A C atom (bonded to 2 H and 2 C; one of 2 alike) of intact adsorbed BuOH on amorphous Al₂O₃ with 7.2 OH groups/nm² (adsorbed at a surface density of 0.90 × 10¹⁴ per cm²) was studied in r2SCAN ΔSCF on r2SCAN+rVV10 geometries (remark: not checked against measurements; one small patch, and a learned potential made the glass; the surface is metastable, as it has a lower form), where its core-level C 1s binding-energy shift (relative to C bonded to 2 H and 2 C in gaseous BuOH, a mean over 2 such atoms) equals -0.07 eV, its initial-state part of the C 1s shift (relative to C bonded to 2 H and 2 C in gaseous BuOH, a mean over 2 such atoms) equals 0.81 eV and its final-state (screening) part of the C 1s shift (relative to C bonded to 2 H and 2 C in gaseous BuOH, a mean over 2 such atoms) equals -0.88 eV.

Within r2SCAN+rVV10 on rescaled rev-vdW-DF2 geometries, Ir substituting for one Ru atom 0.8 Å beneath the stepped Ru(10-15) surface (remark: the same calculation in rev-vdW-DF2 missed its lab check on pure metals) is found to have a substitution energy of Ir for Ru relative to bulk Ir and bulk Ru of -0.33 eV and a segregation energy relative to the equivalent site 3.9 Å below the surface (negative if this site is favored) of -0.10 eV.

A Hf(Pb) center in lead zirconate (PbZrO₃) in Pbam, No. 55 (4g Wyckoff position, first shell of 4 oxygen atoms at an average distance of 2.50 Å, atoms exchanged with pure elemental reservoirs) was studied in r2SCAN with HSE06 band edges (remark: not checked against measurements), where its defect formation energy at mid-gap equals -4.95 eV and its lowest-formation-energy charge state at midgap equals 2 e.

Within PBEsol, titanium-doped HfO₂ in the polar Pca2_1 phase, Ti on 12.5% of cation sites ((111)-oriented film at 0% epitaxial strain, biaxial, one Hf₂₈Ti₄O₆₄ special quasirandom structure, uniform switching in which polar layers become spacers and vice versa) (remark: not checked against measurements) is found to have a ferroelectric switching barrier of 57.2 meV per formula unit, an energy of the polarization-reversed state with respect to the starting state, for a fixed dopant arrangement of -0.3 meV per formula unit and a P_sp (half the switching charge along c) of 54.7 μC/cm².

Within HISS, a regular O atom near the interface of GeO2 on Ge(001) (0.8 Å into the Ge from interface 2, total charge +1, reaction: H in a bond of the channel → H on the interface's O) (remark: one path at one site in one model; the bonds that change differ from those named; not checked against measurements) is found to have a forward energy barrier of 1.34 eV, a reverse activation energy of 2.44 eV and a total-energy change from initial to final state of -1.10 eV.

Within RPBE//r2SCAN+rVV10, a neutral Sn atom on Ga's site in GaSb(110) clean surface (1.58 nm² supercell) (remark: r2SCAN+rVV10 missed its lab check) is found to have an E(top layer) − E(layer 6) of -0.66 eV, an E(layer 2) − E(layer 6) of -0.14 eV, a subsurface segregation energy from layer 6 to layer 3, negative if favored of -0.04 eV and a segregation energy to the 4th atomic layer from the 6th (negative = energetically favored) of 0.06 eV.

Within r2SCAN, a Ga atom (bonded to 5 O at 1.91 to 2.02 Å) in In-Ga-Zn oxide (amorphous, 10:1:1 metal atomic ratio) (defect-free quenched configuration #6) (remark: such values missed their lab check; a learned potential made the glass; the sign means little, as η is near 1) is found to have a NQCC C_Q for Ga-71 of 18.8 MHz and an asymmetry parameter η of the electric field gradient tensor of 0.91.

Within LDA + Kubo-Greenwood on PBEsol geometries, a random distribution of Mg on the Ir sublattice of iridium (Ir) in Fm-3m, No. 225 (defect-to-lattice-site ratio 5.8:100, frozen ions, orientationally averaged) (remark: spin-orbit coupling, which is left out, would probably raise it) is found to have a residual electrical resistivity of 24.1 μΩ cm and a ratio of residual resistivity ρ_0 to defect content of 4.2 μΩ cm per % of sites.

An In atom (bonded to 6 O; 3.98 Å from the defect) at an O vacancy (charge +2; the missing O was bonded to 3 In and 1 Ga; nearest metals Ga at 1.8 Å, In at 2.1 Å, In at 2.1 Å, In at 2.6 Å and Ga at 3.8 Å) in a-InGaO (In:Ga = 2:1) was studied in LAK on r2SCAN geometries (remark: such values missed their lab check, which had only other elements; a learned potential made the glass; includes a lasting rearrangement of the glass; the sign means little, as η is near 1), where its C_Q(¹¹⁵In) equals -269 MHz.

chlorine substituting for oxygen in amorphous InGaZnO₄ (nearest neighbors of the original O atom: Zn (1.97 Å), Ga (2.01 Å), In (2.11 Å), In (2.54 Å)) was studied in HISS (remark: a learned potential made the glass; not checked against measurements; one site in one model), where its Fermi level, counted upwards from the conduction band minimum, at which the ion takes two electrons and parts into a neutral O vacancy and a distant ion (charge +1) equals -0.06 eV.

Within DD-PBE0 on HSE06 geometries, the Ag(Zn)–N(O) center in wurtzite zinc oxide in P6₃mc, No. 186 (charge 0, spin 1, about C1 symmetry, nucleus: O with 3 Zn at 1.95 to 1.96 Å and 1 Ag at 2.15 Å, 3.57 Å from the atom with the most spin) (remark: the ground state is unsure) is found to have a ¹⁷O Fermi contact term of -10.7 MHz, an electron–nuclear dipolar coupling constant T for ¹⁷O (A∥ = A_iso + 2T) of -8.00 MHz, a quadrupolar coupling constant χ of oxygen-17 of -0.96 MHz and a site spin magnetisation (Voronoi-cell integration) of 0.115 electrons.

the elementary step Mo((CH₃)₃CN)2Cl₂* → Mo(CH₃C(CH₂)(CH₃)N)((CH₃)₃CN)Cl₂* + H* on an O-precovered (11.4 nm⁻²) Mo(110) slab (supercell area of 1.75 nm²) was studied in RPBE//rev-vdW-DF2 (remark: the layer rearranges into a higher form than its reference, and a lower one may exist; it may split as it lands; the layer has a lower arrangement that the search missed; the barrier may be too high, as the path starts above the reactants' lowest state; the reactant is unbound in this method, so this means little), where its transition-state energy relative to the adsorbed reactant equals 1.88 eV.

gaseous HfH3 (name: hafnium trihydride) was studied in r2SCAN-D4//ωB97X-D3(BJ) (remark: a ground state's spin is unsure), where its electron affinity (adiabatic) equals 0.61 eV.

an extra Co atom in amorphous SnO2 (Fermi level at mid-gap) was studied in HSE06 on r2SCAN geometries (remark: not checked against measurements; a learned potential made the glass), where its q of the most stable charge state equals 2 e.

The reaction Zr-O-H* + SiH3(NiPr2) → Zr-O-SiH3* + HNiPr2 (next cycle's ligand exchange; following O-H* + ZrCl4 → O-ZrCl3* + HCl and then O-ZrCl3* + H2O → O-ZrCl2(OH)* + HCl and then O-ZrCl2(OH)* + H2O → O-ZrCl(OH)2* + HCl and then O-ZrCl(OH)2* + H2O → O-Zr(OH)3* + HCl; the grafted Zr is bonded to one O and one OH of the surface) on hydroxylated α-cristobalite SiO₂(101) (single silanols, 4.9 OH/nm²) (cell area 1.63 nm²) was studied in HSE06-D3(BJ)//r2SCAN+rVV10 with a ωB97M-V cluster correction (remark: not checked against measurements; the by-product is still bonded), where its net energy change for adsorption plus surface reaction, starting from separated reactants and excluding product desorption equals -1.46 eV and its ΔE for desorption of the volatile product equals 0.64 eV.

The Be(In)–N(P) center in zinc-blende indium phosphide in F-43m, No. 216 (most favourable atomic arrangement for each defect charge) was studied in DD-r2SCAN (remark: the pair may not be bound), where its relaxation volume of the defect with charge -1, electron chemical potential at the VBM equals -49.8 Å³, its relaxation volume of the defect with charge -1, electron chemical potential at the CBM equals -63.9 Å³, its strain derivative of the defect formation energy, dE_f/dε, for biaxial tension in the (001) plane, q = -1, E_F at the VBM equals 201 meV/%, its strain derivative of the defect formation energy for uniaxial stress along [110] (tensile strain positive), charge state -1, E_F at the VBM, minimum over defect orientations equals 88 meV/% and its max. dE_f/dε over orientations (uniaxial stress ∥ [110], tensile ε > 0, q = -1, E_F = E_VBM) equals 111 meV/%.

The reaction Hf-O + H2 → Hf-H + H-O of one molecule with one Hf-O bond in amorphous HfAl2O5 (at one 1.93 Å bond picked for a low transition state, with the attacked Hf bonded to 7 O, and the leaving O to 2 Hf at an angle of 150° to the bond) was studied in PBE0-D3(BJ) on r2SCAN+rVV10 geometries (remark: barely checked against measurements; a learned potential made the glass; probably about 0.2 eV too low, to judge by coupled cluster on molecules; the search is unsure in glasses with a metal; the attacked bond doesn't fully break), where its TS energy (relative to the isolated molecule and bare glass) equals 1.28 eV and its E_a (from the molecule's lowest state next to the bond) equals 0.78 eV.

Within r2SCAN, Zn_Si defect near the interface between amorphous SiO₂ and the amorphous InGaZnO₄ beneath it (1.1 Å into the amorphous SiO2 from interface 1, at a site bonded to 4 O, Fermi level at the VBM of amorphous InGaZnO4, against hcp Zn and Si) (remark: one site in one model; includes a wider rearrangement of the stack; not converged with the cell's size; not checked against measurements) is found to have a defect formation energy in charge state 0 of 7.76 eV, a defect formation energy in charge state -1 of 7.82 eV and a defect formation energy in charge state -2 of 8.36 eV.

Within PBEsol ΔSCF on HSE06 geometries, an N atom (bonded to 2 H at 1.03 to 1.04 Å and 2 Si at 1.82 to 1.83 Å; bonded to the added H; 3.0 Å into the amorphous Si3N4 from the interface) at interstitial H (charge +1; 3.3 Å into the amorphous Si3N4 from the interface) in a stack of Si₃N₄/Si(111) stack (remark: atoms' shifts narrowly missed their lab check; one small model of the interface) is found to have a N 1s core-level shift with respect to the mean binding energy in the interior of a-Si₃N₄ without the defect of 2.74 eV, an initial-state component of the N 1s binding-energy shift, referenced to the average peak position inside the pristine a-Si₃N₄ of 2.32 eV and a final-state shift ΔE_FS(N 1s) vs. the mean line inside a-Si₃N₄ without the defect of 0.42 eV.

gaseous HOCH2CH2OH (name: ethylene glycol) was studied in binary-encounter-Bethe (BEB) theory on G0W0 levels//ωB97X-D3(BJ) (remark: not checked against measurements), where its electron energy at the peak of the ionisation cross section equals 86 eV.

Within HSE06 on r2SCAN geometries, an O atom (neighbours Zn at 1.90 Å (which has 4 O), Zn at 1.96 Å (4 O), Zn at 1.97 Å (3 O), In at 2.19 Å (6 O); H at 2.14 Å; 2.02 Å from the defect) at an O vacancy with one H 3.1 Å away (charge -1; as H on metal; the missing O was bonded to 1 Ga and 2 Zn; the metals nearest to the vacant site are Zn at 1.6 Å, Ga at 1.6 Å, Zn at 2.2 Å, Zn at 2.6 Å and In at 3.3 Å) in In-Ga-Zn oxide (amorphous, 2:1:1 metal atomic ratio) (remark: such values missed their lab check; a learned potential made the glass; the structure isn't a minimum in HSE06; it may ionize in a larger cell; metals trap two of the electrons, and in HSE06 such forms are almost never as stable as charge +1) is found to have a ¹⁷O C_Q of 2.73 MHz and an asymmetry parameter η of the electric field gradient tensor of 0.67.

Within r2SCAN ΔSCF, the O atom (of those within 4 Å) whose 1s level changes most at interstitial H (charge -1) in amorphous In-Ga-Zn oxide (In:Ga:Zn = 4:1:1) (remark: not checked against measurements; a learned potential made the glass; without the cell's charged background, about 0.2 eV higher per unit of positive charge; some sites aren't minima in HSE06; some sites include a lasting rearrangement of the glass; most sites probably have a lower form) is found to have an avg. ΔBE(O 1s) (28 sites, vs. mean O BE of the defect-free film) of -0.30 eV, a lowest of 28 site-resolved oxygen 1s binding-energy shifts, with the oxygen mean in the defect-free film taken as zero of -1.00 eV, a highest of 28 site-resolved oxygen 1s binding-energy shifts, with the oxygen mean in the defect-free film taken as zero of 0.70 eV, a site-averaged oxygen 1s core-electron binding energy shift (ΔCEBE) for the 3 sites bonded to 2 indium and 1 gallium atoms, relative to the oxygen mean in the defect-free film of -0.09 eV, an average O 1s binding energy shift of the 3 O atoms coordinated by 2 In, 1 Ga and 1 Zn, with respect to the O average in the defect-free film of -0.25 eV and a site-averaged oxygen 1s core-electron binding energy shift (ΔCEBE) for the 4 sites bonded to 2 indium and 1 zinc atoms, relative to the oxygen mean in the defect-free film of -0.73 eV.

vapor-phase B(CF₃)₂ splitting into neutral B(CF₃) and CF₃ fragments was studied in CCSD(T)//ωB97X-D3(BJ) (remark: not checked against measurements), where its bond strength (BDE, 0 K) equals 3.11 eV.

Sb-site-doped InSb (F-43m) with 4.5×10²⁰ Se atoms per cm³ (3.12% of that sublattice) (regular array of uncharged dopant atoms, r2SCAN+rVV10-optimized cell of the undoped host, spin-orbit effects omitted) was studied in r2SCAN (remark: the same calculation in HSE06 missed its lab check; the sampled k-points may miss some valleys), where its optical bandgap increase of the undoped host with as many excess electrons in a homogeneous neutralizing background equals 1.009 eV, its conductivity effective mass of the undoped host with an equal electron concentration in jellium equals 0.180 m₀ and its Drude plasma frequency of the pristine host with the same electron concentration and a uniform compensating background equals 1.86 eV.

An Ag(Mo) center in Mo₃Al in Pm-3n, No. 223 (chemical potentials bounded by the elemental phases or spontaneous vacancy formation, competing compounds not considered) was studied in PBEsol on r2SCAN geometries (remark: not checked against measurements), where its solution energy of Ag under Mo-rich conditions, relative to bulk Ag equals 2.36 eV and its solution energy of Ag under Al-rich conditions, relative to bulk Ag equals 2.04 eV.

SiH₂Cl₂ on CH₃-covered C54 TiSi₂(111) (Si-terminated, initially 10.3 CH₃/nm²) (supercell area of 1.36 nm²) was studied in optB88-vdW//rev-vdW-DF2 (remark: the same calculation in rev-vdW-DF2 missed its lab check on clean surfaces; the surface itself rearranges; the layer rearranges into a lower form than its reference; an adsorbed state may be short-lived; the layer has a lower arrangement that the search missed; may include a further rebuilding of the surface; it binds differently on the clean surface), where its adsorption energy relative to that on the clean surface (positive = destabilized) equals 0.04 eV.

An O atom (neighbours Ga at 1.87 Å (which has 4 O), Ga at 1.94 Å (4 O), Zn at 2.06 Å (3 O), Zn at 2.07 Å (5 O); 3.0 Å from the defect) at an O vacancy (charge 0; the missing O was bonded to 2 Ga and 1 Zn; nearest metals Zn at 1.3 Å, Ga at 1.6 Å, Ga at 2.8 Å, Ga at 3.2 Å and Ga at 3.5 Å) in a-GaZnO (Ga:Zn = 2:1) (spectral broadening 1 eV, measured ZnO peak used as the energy calibration standard) was studied in r2SCAN with half a core hole (remark: not checked against measurements; a learned potential made the glass; includes a lasting rearrangement of the glass), where its oxygen K-edge photoabsorption cross section at peak 1 of 3 equals 1.24 Mb, its peak absorption cross section at the oxygen K edge (2nd peak out of 3) equals 1.09 Mb and its absolute height of the 3rd of 3 oxygen K-edge absorption peaks equals 0.75 Mb.

Within LAK on r2SCAN geometries, an O atom (of a hydroxyl; neighbours Ga at 1.88 Å (which has 4 O), In at 2.11 Å (4 O); H at 1.005 Å; 1.0 Å from the defect) at interstitial H (charge +1; as a hydroxyl; nearest metals Ga at 2.4 Å, Ga at 2.5 Å, In at 2.6 Å, Ga at 2.7 Å and In at 3.0 Å) in amorphous In-Ga-Zn oxide (In:Ga:Zn = 1:2:1) (remark: such values missed their lab check; a learned potential made the glass) is found to have a ¹⁷O C_Q of 5.16 MHz and an asymmetry parameter η of the electric field gradient tensor of 0.65.

Within transition-state theory on HSE06-D3(BJ)//r2SCAN+rVV10 with a ωB97M-V cluster correction, the reaction Ga(CH3)3(g) + H* → Ga(CH3)2* + CH4(g) (exchange with a surface group; the two bonds swap partners) at a surface Ge atom next to Si on H-terminated Si(001)-(2×1) (cell area 2.36 nm²) (remark: not checked against measurements) is found to have a log10(r/s⁻¹) per free site from the gas at 1 Torr and 400 °C of -4.4, a log10(r/s⁻¹) per free site from the gas at 1 Torr and 600 °C of -3.0, a log10(r/s⁻¹) per free site from the gas at 1 Torr and 800 °C of -2.2, a log10(r/s⁻¹) per free site from the gas at 1 Torr and 1000 °C of -1.5, a log10 surface reaction rate constant (s⁻¹, from the adsorbed state, 400 °C) of 3.6 and a log10 surface reaction rate constant (s⁻¹, from the adsorbed state, 600 °C) of 5.5.

A Se(O) center in baddeleyite-type hafnium oxide (charge +1, spin 1/2, on the O site with 3 Hf at a mean 2.08 Å, about C1 symmetry, nucleus: O with 4 Hf at 2.13 to 2.32 Å, 2.93 Å from the atom with the most spin) was studied in PBEsol on HSE06 geometries (remark: this charge is never the stable one), where its ¹⁷O Fermi contact term equals -8.28 MHz, its electron–nuclear dipolar coupling constant T for ¹⁷O (A∥ = A_iso + 2T) equals -3.05 MHz, its quadrupolar coupling constant χ of oxygen-17 equals -0.94 MHz and its site spin magnetisation (Voronoi-cell integration) equals 0.021 electrons.

the aqueous cleavage of the B-O bond of B(OH)2-OSi(OH)3 (a cluster model of borosilicate glass) by HF (no further explicit waters, etchant at 1 mol/L, associative path) was studied in PBE0-D3(BJ)/SMD//B3LYP-D4 (remark: this method missed its lab check), where its Δ‡G at 25 °C (greatest increase from the reactants or any preceding local minimum) equals 97.7 kJ mol⁻¹ and its base-10 logarithm of the per-bond Eyring rate in s⁻¹ at 25 °C and an etchant concentration of 1 mol L⁻¹ equals -4.3.

an adsorbed Al monomer at a type-B step (triangular microfacet) on Os(0001) was studied in transition-state theory on PBEsol with r2SCAN+rVV10's prefactor (remark: the same calculation in r2SCAN+rVV10 missed its lab check on barriers), where its hop frequency per pathway on the terrace at 25 °C equals 2.1e+08 s⁻¹, its hop frequency per pathway on the terrace at 100 °C equals 1.5e+09 s⁻¹, its hop frequency per pathway on the terrace at 250 °C equals 1.5e+10 s⁻¹ and its hop frequency per pathway on the terrace at 400 °C equals 5.3e+10 s⁻¹.